- intermetallic Ti5VGa6 in Immm: PET-OMat-S (machine-learned potential) minimum optical phonon frequency ω_min at the Γ point (imaginary modes negative) 95.34 cm⁻¹